Computed values

1. NaCl-type InP, (110) face, 7.8 Å film: GGA-PBE mean nearest-neighbor separation 2.642 Å, film thickness (nucleus to nucleus) 5.993 Å, shortest interatomic contact 2.637 Å
2. strontium calcium telluride SrCaTe2 (#123), (110) face, 16.2 Å film: r²SCAN mean nearest-neighbor separation 3.225 Å, film thickness (nucleus to nucleus) 13.41 Å, shortest interatomic contact 3.115 Å
3. HfSeTe (#156), nanosheet, 1 layer: PBE+D3(BJ) mean nearest-neighbor separation 2.740 Å, thickness t measured between outermost atomic centres 3.368 Å, cell parameter a 3.817 Å
4. CeRuPO (P4/nmm), (100) surface, 6.0 Å film: GGA-PBE mean nearest-neighbor separation 2.273 Å, film thickness (nucleus to nucleus) 4.070 Å, shortest interatomic contact 2.237 Å
5. barium zirconium iron phosphide BaZrFe4P4 (#12), (010) face, 7.7 Å film: GGA-PBE (remark: doubtful) mean nearest-neighbor separation 2.290 Å, film thickness (nucleus to nucleus) 7.782 Å, shortest interatomic contact 2.095 Å
6. NiAs-type CrSb, (10-10) face, 13.7 Å film: GGA-PBEsol mean nearest-neighbor separation 2.679 Å, film thickness (nucleus to nucleus) 12.53 Å, shortest interatomic contact 2.671 Å
7. Bi3SbSeTe5 (#8), nanosheet, 1 layer: PBE+D3(BJ) mean nearest-neighbor separation 2.995 Å, thickness t measured between outermost atomic centres 7.628 Å, cell parameter a 4.284 Å, length of lattice vector b 7.424 Å
8. lutetium oxide Lu2O3, (0001) thin film, about 12 Å thick, with S for the outermost O: GGA-PBE mean nearest-neighbor separation 2.362 Å, thickness t measured between outermost atomic centres 11.53 Å, dNN between a substituted site and the rest of the film 2.507 Å
9. BaSnF4 (P4/nmm), sheet, 2 layers: PBE+D3(BJ) mean nearest-neighbor separation 2.346 Å, thickness t measured between outermost atomic centres 19.06 Å
10. Nb2AsP (Imm2), (010) surface, 3.4 Å film: GGA-PBEsol mean nearest-neighbor separation 2.430 Å, film thickness (nucleus to nucleus) 4.789 Å, shortest interatomic contact 2.394 Å
11. hafnium zirconium oxide HfZr3O8 (#71), (001) face, 6.9 Å film: GGA-PBE mean nearest-neighbor separation 2.006 Å, film thickness (nucleus to nucleus) 6.385 Å, shortest interatomic contact 1.927 Å
12. CsCNS (Pnma), (100) surface, 11.9 Å film: r²SCAN mean nearest-neighbor separation 1.791 Å, film thickness (nucleus to nucleus) 11.65 Å, shortest interatomic contact 1.184 Å
13. calcium fluoride CaF2 (#26), (010) face, 4.2 Å film: r²SCAN mean nearest-neighbor separation 2.193 Å, film thickness (nucleus to nucleus) 2.981 Å, shortest interatomic contact 2.126 Å
14. ScTaGaAl, (110) film, about 7 Å thick (on the ordered crystal's own axes), with Ge for the outermost Al: GGA-PBEsol mean nearest-neighbor separation 2.709 Å, thickness t measured between outermost atomic centres 5.152 Å, dNN between a substituted site and the rest of the film 2.655 Å
15. titanium vanadium oxide TiVO4 (#65), (010) face, 9.9 Å film: GGA-PBE mean nearest-neighbor separation 1.894 Å, film thickness (nucleus to nucleus) 8.961 Å, shortest interatomic contact 1.798 Å
16. beta-GaS (#194), nanosheet, 3 layers: PBE+D3(BJ) mean nearest-neighbor separation 2.342 Å, thickness t measured between outermost atomic centres 20.04 Å, average interlayer distance d 7.705 Å
17. TiSSe (#156), nanosheet, 2 layers: PBE+D3(BJ) mean nearest-neighbor separation 2.452 Å, thickness t measured between outermost atomic centres 8.784 Å, average interlayer distance d 5.787 Å
18. vanadium selenide VSe (#194), (10-10) face, 15.8 Å film: GGA-PBEsol mean nearest-neighbor separation 2.509 Å, film thickness (nucleus to nucleus) 14.67 Å, shortest interatomic contact 2.439 Å
19. B3SbAs2 (#44), (010) face, 10.5 Å film: r²SCAN mean nearest-neighbor separation 2.096 Å, film thickness (nucleus to nucleus) 9.132 Å, shortest interatomic contact 2.068 Å
20. YScInN3, (110) film, about 10 Å thick, with Ga for the outermost Y: GGA-PBE mean nearest-neighbor separation 2.160 Å, thickness t measured between outermost atomic centres 7.108 Å, dNN between a substituted site and the rest of the film 2.067 Å
21. gallium aluminum arsenide Ga2AlAs3 (#44), (010) face, 18.3 Å film: GGA-PBE mean nearest-neighbor separation 2.481 Å, film thickness (nucleus to nucleus) 16.73 Å, shortest interatomic contact 2.463 Å
22. chalcopyrite AlCuS2, (110) face, 3.8 Å film: GGA-PBE mean nearest-neighbor separation 2.226 Å, film thickness (nucleus to nucleus) 2.703 Å, shortest interatomic contact 2.219 Å
23. intermetallic CuAl3 (#12), (010) face, 8.3 Å film: GGA-PBEsol mean nearest-neighbor separation 2.595 Å, film thickness (nucleus to nucleus) 6.894 Å, shortest interatomic contact 2.485 Å
24. w-BN, (11-20) face, 7.7 Å film: GGA-PBE mean nearest-neighbor separation 1.500 Å, film thickness (nucleus to nucleus) 6.298 Å, shortest interatomic contact 1.418 Å